At the r2SCAN level, a PdNi3GeSi(11-20) slab (P3m1, No. 156) (film thickness 7.9 Å) shows an average nearest-neighbor distance ⟨dNN⟩ of 2.327 Å, a slab thickness between the outermost nuclei of 6.446 Å and a shortest interatomic contact of 2.219 Å.

According to r2SCAN+rVV10, a sheet of CrPS3Te (C2/m, No. 12) (2 monolayers) has an average nearest-neighbor distance ⟨dNN⟩ of 2.173 Å, a thickness between the outermost atoms of 9.915 Å and an average spacing between neighboring layers of 6.294 Å.

At the r2SCAN level, a Ca2Ni3CuSi2(11-20) slab (P3m1, No. 156) (film thickness 7.9 Å) shows an average nearest-neighbor distance ⟨dNN⟩ of 2.419 Å, a slab thickness between the outermost nuclei of 6.386 Å and a shortest interatomic contact of 2.212 Å.

At the r2SCAN level, an Au2Cu2SnBi(100) slab (I4mm, No. 107) (film thickness 4.2 Å) shows an average nearest-neighbor distance ⟨dNN⟩ of 2.556 Å, a slab thickness between the outermost nuclei of 5.483 Å and a shortest interatomic contact of 2.459 Å.

According to PBEsol, a SnGeTe3(010) slab (Ima2, No. 46) (film thickness 6.3 Å) has an average nearest-neighbor distance ⟨dNN⟩ of 2.798 Å, a slab thickness between the outermost nuclei of 4.172 Å and a shortest interatomic contact of 2.723 Å.

According to r2SCAN, a NaZnAsO4(100) slab (I-4, No. 82) (film thickness 12.8 Å) has an average nearest-neighbor distance ⟨dNN⟩ of 1.816 Å, a slab thickness between the outermost nuclei of 12.18 Å and a shortest interatomic contact of 1.648 Å.

According to PBEsol, a (010) film of Cu5Sb (about 8 Å thick, with bismuth in place of the outermost antimony) has an average nearest-neighbor distance ⟨dNN⟩ of 2.493 Å, a thickness between the outermost atoms of 6.505 Å and a shortest interatomic distance between a substituted site and the remainder of the film of 2.713 Å.

According to HSE06, the (110) surface of B2PAs (I-42d) (11.5 Å film) has an average nearest-neighbor distance ⟨dNN⟩ of 1.960 Å, a slab thickness between the outermost nuclei of 10.28 Å and a shortest interatomic contact of 1.902 Å.

According to r2SCAN, a TiNb2Ru3(11-20) slab (P-3m1, No. 164) (film thickness 8.8 Å) has an average nearest-neighbor distance ⟨dNN⟩ of 2.608 Å, a slab thickness between the outermost nuclei of 6.798 Å and a shortest interatomic contact of 2.502 Å.

At the HSE06 level, a layered perovskite K2NiF4(001) slab (film thickness 13.0 Å) (remark: not the ground state) shows an average nearest-neighbor distance ⟨dNN⟩ of 2.208 Å, a slab thickness between the outermost nuclei of 10.57 Å and a shortest interatomic contact of 1.995 Å.

At the r2SCAN level, a Ba4Sr4Ca5(101) slab (I4/m, No. 87) (film thickness 11.0 Å) shows an average nearest-neighbor distance ⟨dNN⟩ of 3.996 Å, a slab thickness between the outermost nuclei of 10.15 Å and a shortest interatomic contact of 3.806 Å.

According to r2SCAN, the (100) surface of Ni4Zn3Ge (I4/mmm) (7.7 Å film) has an average nearest-neighbor distance ⟨dNN⟩ of 2.415 Å, a slab thickness between the outermost nuclei of 6.265 Å and a shortest interatomic contact of 2.331 Å.

According to PBEsol, the (100) surface of PdZn3 (I4/mmm) (7.5 Å film) has an average nearest-neighbor distance ⟨dNN⟩ of 2.615 Å, a slab thickness between the outermost nuclei of 5.801 Å and a shortest interatomic contact of 2.551 Å.

According to r2SCAN, a SrIn5(100) slab (Cmmm, No. 65) (film thickness 4.7 Å) has an average nearest-neighbor distance ⟨dNN⟩ of 3.229 Å, a slab thickness between the outermost nuclei of 3.105 Å and a shortest interatomic contact of 3.135 Å.

According to r2SCAN, the (001) surface of SrIrIn2Ga2 (Pmma) (21.8 Å film) has an average nearest-neighbor distance ⟨dNN⟩ of 2.720 Å, a slab thickness between the outermost nuclei of 20.10 Å and a shortest interatomic contact of 2.382 Å.

According to r2SCAN, the (110) surface of Sr3Rh4Zn2 (C2/m) (8.0 Å film) has an average nearest-neighbor distance ⟨dNN⟩ of 2.669 Å, a slab thickness between the outermost nuclei of 7.180 Å and a shortest interatomic contact of 2.444 Å.